Computed values

At the r²SCAN level, WMo3 (Fm-3m) shows a nearest neighbours (Mo–Mo) of 2.73 Å and a nearest neighbours (W–Mo) of 2.73 Å.